Task: estimate the r2SCAN+rVV10 result for a loss peak (mostly the O-H stretch of hydrogen-bonded OH bonded to two Hf) in the infrared difference spectrum (after less before, reacting groups only, field normal to the surface, 20 cm-1 line width) of the step O-H* + SiMe2(NMe2)2 → O-SiMe2(NMe2)* + HNMe2 on hydroxylated monoclinic HfO2(-111), with 2.3 terminal OH and 2.3 bridging OH per nm² (1.3 nm² cell) (remark: such values missed their lab check in r2SCAN+rVV10; the product may have lower forms).
Answer: band position (harmonic approximation) 3112 cm⁻¹

Q: What does RPBE//rev-vdW-DF2 give for RhCl(PF3) on N-precovered Rh(111) (6.0 N/nm²) (surface cell area 1.01 nm²) (remark: the same calculation in rev-vdW-DF2 missed its lab check on clean surfaces; the layer has a lower arrangement that the search missed)?
A: The ΔE_f (vs. Rh(s), HCl(g), HF(g), PH3(g), H2(g)) is -1.57 eV and the adsorption energy penalty vs. the clean surface (positive = weaker binding) is 0.27 eV.